Simulation summary

HSE06 at r²SCAN's lattice run on alpha-quartz SiO2 (P3221), F on O's site next to P on Si's site, charge 0, C1 symmetry, local vibrational mode: the 2nd highest of 3, mainly a stretch of Si-F, in a phonon gap (remark: its lab check passed, but had no case like this) finished: harmonic frequency = 958 cm⁻¹
r²SCAN run on monoclinic HfO2, N-N pair (N_O–N_O), charge +3, at a 3-fold site of O, C1 symmetry, local vibrational mode: the only one, mainly a stretch of N-N (remark: its lab check passed, but had no case like this) finished: harmonic frequency = 1879 cm⁻¹, harmonic frequency with ¹⁵N substituted for ¹⁴N at both N atoms of the defect = 1816 cm⁻¹
r²SCAN+rVV10 run on hydrogen-covered 2×1 silicon (001) surface, band of the Ge-H stretch of GeH bonded to three Si (one mode per cell) at the reacting site after the step H* + H* → H2(g) (with one atom from each of two neighbouring top atoms that aren't dimerised (SiH-H and GeH-H); each site atom also has an outer H), slab model with a cell area of 2.4 nm² (remark: the product may have lower forms) finished: harmonic vibrational frequency = 2070 cm⁻¹, anharmonic vibrational frequency in the Morse approximation = 1991 cm⁻¹, harmonic wavenumber ν̃ of the deuterated analogue (D instead of H) = 1474 cm⁻¹
r²SCAN run on wurtzite GaN (P63mc), Mn on Ga's site next to interstitial H, charge 0, C3v symmetry, local vibrational mode: the highest of 3, mainly a stretch of N-H finished: harmonic frequency = 3399 cm⁻¹, ω_harm (defect H → D) = 2473 cm⁻¹, mode wavenumber in the harmonic approximation (one N 1.02 Å from the defect's H labelled as ¹⁵N rather than ¹⁴N) = 3392 cm⁻¹